Calculated properties

NiFe2 (110) surface in Cmme, 5.8 Å thick layer by GGA-PBEsol → density of states within about 0.2 eV of the Fermi level 1.078 states/eV per atom, spin polarisation near the Fermi level -60.14 %, largest spin moment on one atom 2.787 μB
ZrTiGe2Si2 in C2, (100) surface, 4.4 Å film by r²SCAN → density of states within about 0.2 eV of the Fermi level 0.378 states/eV per atom
Pd3Ti2 in Cmcm by GGA-PBEsol → density of states within about 0.2 eV of the Fermi level 0.800 states/eV per atom
AlCu2Ni (11-20) surface in R-3m, 7.8 Å thick layer by r²SCAN → density of states within about 0.2 eV of the Fermi level 0.580 states/eV per atom
CoCu2, (0001) film, about 13 Å thick ({111} on the underlying cubic axes), with Au for the outermost Cu by LDA → density of states within about 0.2 eV of the Fermi level 0.991 states/eV per atom, spin polarisation near the Fermi level -70.05 %, largest spin moment on one atom 1.625 μB
CoNiB2 (001) surface in P21/m, 10.7 Å thick layer by r²SCAN → density of states within about 0.2 eV of the Fermi level 0.477 states/eV per atom
W3Re in R-3m, (0001) surface, 3.6 Å film by GGA-PBEsol → density of states within about 0.2 eV of the Fermi level 1.236 states/eV per atom
AuCu3-type Pd3Lu (111) surface, 6.9 Å thick layer by GGA-PBE → density of states within about 0.2 eV of the Fermi level 0.517 states/eV per atom
NiPtGeSi in P4mm by GGA-PBE (remark: doubtful) → density of states within about 0.2 eV of the Fermi level 0.224 states/eV per atom
Ti2GeSi3 in C2, (100) surface, 4.2 Å film by r²SCAN → density of states within about 0.2 eV of the Fermi level 0.531 states/eV per atom
rock-salt HfN (001) surface, 13.6 Å thick layer by GGA-PBEsol → density of states within about 0.2 eV of the Fermi level 0.284 states/eV per atom
Fe2PtNi in Pmmm by optB88-vdW → density of states within about 0.2 eV of the Fermi level 0.607 states/eV per atom, mean Fermi velocity 4.123 10⁵ m/s, spin polarisation near the Fermi level -44.56 %, largest spin moment on one atom 2.731 μB
Ti2Ag in I4/mmm, (001) surface, 6.0 Å film by WC → density of states within about 0.2 eV of the Fermi level 2.323 states/eV per atom
Rh2SiGe in Pmc21, (010) surface, 12.9 Å film by LDA → density of states within about 0.2 eV of the Fermi level 0.344 states/eV per atom
rock-salt YAs in Fm-3m, (001) surface, 14.6 Å film by GGA-PBEsol → density of states within about 0.2 eV of the Fermi level 0.105 states/eV per atom
MoWSi4 (100) surface in C2/m, 15.6 Å thick layer by LDA → density of states within about 0.2 eV of the Fermi level 0.301 states/eV per atom